According to HSE06, H_i close to the Si(110)–SiO2 boundary (site in a-SiO2 at 5.2 Å from interface no. 2, bound to 1 O in the +1 state and to 1 Si in the -1 state) (remark: one site in one model; this method missed its lab check) has an A_iso(1H) of the atom with the highest spin population, q = 0 of 1460.6 MHz.

At the HSE06 level, near-interfacial V_O defect containing 2 added H atoms, a-Al2O3 on a-InGaZn4O7 (at a depth of 0.2 Å in amorphous Al2O3 from interface 1) (remark: one site in one model; this method missed its lab check) shows an A_iso(1H) of the atom with the highest spin population, q = +1 of 822.9 MHz.

According to HSE06, H interstitial near the amorphous HfO2/amorphous InGaZn4O7 interface (site in a-InGaZn4O7 at 6.4 Å from interface no. 2, bound to 1 O in the +1 state and to 1 Ga in the -1 state) (remark: one site in one model; this method missed its lab check) has an A_iso(1H) of the atom with the highest spin population, q = 0 of 1120.2 MHz.

At the HSE06 level, H_i near the SiO2/4H-SiC interface on the polar c-plane faces (7.0 Å into the 4H-SiC from interface 2, the C face, (000-1), of 4H-SiC against SiO2, bonded to 1 C + 1 Si at charge +1, bonded to 4 Si at charge -1) (remark: one site in one model; this method missed its lab check) shows an A_iso(1H) of the atom with the highest spin population, q = 0 of 974.9 MHz.